DFT results

We ran r2SCAN+rVV10 on AsH3 adsorbed on amorphous Al2O3 with 7.2 OH per nm² (1.11 nm² cell) (remark: one patch of a glass that a learned potential made; the slab has a lower form) and found that its shortest distance from the molecule's As to the surface's H is 2.66 Å and its net Bader charge of the adsorbed molecule is 0.03 e.